Computed values

| crystal | system | theory | remark | result |
|---|---|---|---|---|
| wurtzite aluminum nitride | cobalt dopant on an aluminum site (Co_Al), neutral charge state, spin magnetic moment 4 μB | r²SCAN | - | Co displacement from the ideal lattice site 0.02 angstrom |
| β-Si3N4(0001) surface terminated with 6.0 NH2 and 6.0 NH per nm² | band of the N-H stretch of weakly hydrogen-bonded NH bonded to two Si (mixed with the antisymmetric N-H stretch of NH2 bonded to Hf and Si; one mode per cell) at the reacting site after the step N-H* + Hf(NEtMe)4 → N-Hf(NEtMe)3* + HNEtMe, computational cell 1.5 nm² in area | r2SCAN+rVV10 | the product may have lower forms | mean bond length ⟨r⟩ of the stretching bonds 1.012 angstrom; Cartesian interatomic force constant along the bond 41.1 eV/Å²; proportion of the band due to the named motion 68 %; hydrogen-bonded H···N separation 2.22 angstrom |
| clean (110) surface of NiAl | Cl atom (bonded to Hf, and to Al of the surface; one of 4 alike) of intact adsorbed HfCl4, coverage = 1.08/nm2 | RPBE ΔSCF on r2SCAN+rVV10 geometries | not checked against measurements | ΔEB(Cl 2p3/2) relative to Hf-bonded Cl in HfCl4 gas with the surface's pre-adsorption work function added -2.62 eV |
| clean Ru(0001) | reaction MoO2Cl2 → MoO2Cl* + Cl* at a full inhibitor layer of aniline (bound by aniline → C6H6N* + ½ H2; 1.9 per nm²), 1.57 nm² of surface per supercell | rev-vdW-DF2//r2SCAN+rVV10 | not checked against measurements | ΔEr for forming the adsorbed products from the non-interacting reactants -3.50 eV |
| near-interface O vacancy in Al2O3/Al0.25Ga0.75N(0001) | 3.0 Å inside the a-Al2O3 layer, measured from interface 1 with the Ga-face (0001) of Al0.25Ga0.75N, site bonded to 4 Al atoms | HSE | one site in one model; this method missed its lab check; includes rebonding | vertical transition level relative to the valence band maximum of Al0.25Ga0.75N, q = +1 → 0 4.23 eV; structural relaxation energy after vertical charging, q = +1 to q = 0 0.88 eV; vertical transition level relative to the valence band maximum of Al0.25Ga0.75N, q = 0 → +1 1.95 eV; structural relaxation energy after vertical charging, q = 0 to q = +1 1.40 eV; ΔQ (+1/0) 4.4 amu^½ Å |
| aqueous cleavage of the P-O bond of [PH(O)2-OCH2CH3]⁻ by acid hydrolysis with H3O⁺ | with 3 extra water molecules treated explicitly, 1 mol L⁻¹ etchant, direct pathway involving no adduct | r2SCAN-D4/SMD//B3LYP-D4 | this method missed its lab check | Gibbs free energy of association of the separated reactants into the reactant complex at 25 °C -9.5 kJ mol⁻¹; Gibbs free energy of the transition state (P–O formation, P–O cleavage and 2 H transfers) relative to the separated reactants at 25 °C 98.5 kJ mol⁻¹; G(product complex) − G(separated reactants) at 25 °C -18.8 kJ mol⁻¹ |
| amorphous InGaZnO4 | O atom (bonded to 4 Zn; 2.61 Å from the defect) at an O vacancy holding one H (charge +1; as H on metal; the missing O was bonded to 1 In, 1 Ga and 2 Zn; nearest metals Ga at 2.0 Å, Zn at 2.2 Å, Zn at 2.4 Å, In at 3.0 Å and Ga at 3.1 Å) | r²SCAN | not checked against measurements; a learned potential made the glass; without the cell's charged background, about 0.2 eV higher per unit of positive charge; with the core hole its sign may differ | O 1s binding energy shift without final-state effects, relative to the O average in the defect-free film 0.30 eV; initial-state chemical shift of the O 1s XPS binding energy from the same atom's defect-free value 0.20 eV |
| initially bare amorphous HfO2, after adsorbing 7.5 HF per nm² | 1.20 nm² cell | r2SCAN+rVV10 | a rebuilt layer, which a real surface needn't reach; one patch of a glass that a learned potential made | valence band maximum of the slab's upper half relative to vacuum -7.44 eV; E_CBM − E_vac for the slab's top half -2.97 eV |
| an isolated pair of neutral Mn and Sb atoms | lowest electronic state found, the interaction energy over the bare nuclei's repulsion | scalar-relativistic r2SCAN | not checked against measurements | screening function φ(1.3 Å) 0.00327; screening function φ(1.4 Å) 0.00227; screening function φ(1.5 Å) 0.00158; screening function φ(1.6 Å) 0.00108; screening function φ(1.8 Å) 0.000415; screening function φ(2 Å) 5.76e-05 |
| clean Co(0001) | reaction Hf(NMe2)4 → C8H23HfN4* + H* (by C-H scission; Hf(NMe2)4 = tetrakis(dimethylamido)hafnium) at a full inhibitor layer of acetic acid (bound by AcOH → C2H3O2* + ½ H2; 6.8 per nm²), less one molecule per cell,, 1.47 nm² of surface per supercell | r2SCAN+rVV10 | an unconfirmed saddle | reacting C···H separation at the transition state 1.86 angstrom; reacting H···Co separation at the transition state 1.79 angstrom; reacting C···Co separation at the transition state 2.87 angstrom |
| F atom loss from gaseous TiF4(AsH3) to form TiF3(AsH3) | - | r2SCAN-D4//ωB97X-D3(BJ) | not checked against measurements | D_0 5.94 eV |
| 4H-silicon carbide | migration of the Ge_Si–Va_Si pair, path: the lowest for long-range travel within one plane, charge -2 | GGA-PBEsol | the pair may not be bound; not checked against measurements | barrier height for migration 2.83 eV |
| hexagonal lanthanum(III) oxide | vacant oxygen site (Va_O), charge +1, spin 1/2, on the O site with 6 La at a mean 2.73 Å, about D3d symmetry, nucleus: La with 7 O at 2.35 to 2.75 Å, 3.82 Å from the atom with the most spin, mean of 6 alike | DD-PBE0 on HSE06 geometries | the isotropic part lacks core polarization | A_iso(¹³⁹La) 10.2 MHz; ¹³⁹La dipolar hyperfine term A_dip (A∥ = A_iso + 2A_dip) 0.17 MHz |
| amorphous SiO2 with 4.1 OH per nm² | etch step (*O)3Si(OH) + HF(g) + H2O(g) → (*O)3SiF + H2O(g) + H2O(g) (HF replacing OH, with H2O as the proton's relay), at a site where one Si atom starts bonded to O at 1.60, O at 1.63, O at 1.64, O at 1.64 Å, 1.45 nm² cell | r2SCAN+rVV10 | one patch of a glass that a learned potential made; one site of one small amorphous model; the surface is metastable, as it has a lower form | ZPE(TS) − ZPE(adsorbed state) 0.01 eV; zero-point correction to the apparent activation barrier, measured from the separated reactants 0.22 eV; ZPE correction to the coadsorption energy of the two reactant molecules before reaction 0.21 eV; ΔZPE of reaction (separated reactants → separated products) 0.02 eV |
| clean Cu(110) | etch step CH3Cl(g) → CH3 (on 2 Cu) + Cl (on 2 Cu) (CH3Cl breaking its C-Cl bond), periodic surface cell, 1.08 nm² in area | r2SCAN+rVV10 | not checked against measurements | reactant adsorption energy before reaction (negative means binding) -0.61 eV; energy of the product relative to the separated reactants -2.23 eV |
| single gas-phase pair of neutral Hf and Bi atoms | lowest electronic state found, relative to the separated-atom limit | scalar-relativistic LDA | not checked against measurements | interaction energy at a separation of 0.45 Å 7862.5 eV; interaction energy at a separation of 0.5 Å 5479.7 eV; interaction energy at a separation of 0.6 Å 2816.4 eV; interaction energy at a separation of 0.7 Å 1563.4 eV; interaction energy at a separation of 0.8 Å 908.0 eV; interaction energy at a separation of 0.9 Å 547.6 eV |